Simulation summary

C8H4N2O2 (P21/c); optPBE-vdW; calculated bandgap energy: 3.20 eV
AgCuSi4As6 (Cm); SG4; E_form: 0.03 eV per atom
Ba2Zn7Cd (P-4m2); GGA-PBEsol; average volume per atom: 21.9 Å³ per atom
P4Se2S3 (C2/c), cell parameters taken from As4Se2S3; r²SCAN-L; photon energy at which the absorption coefficient reaches 10 μm⁻¹: 1.525 eV; reflectance (589 nm): 28.66 %; real refractive index (589 nm): 3.115; real refractive index (193 nm): 2.089; 193 nm extinction coefficient: 1.360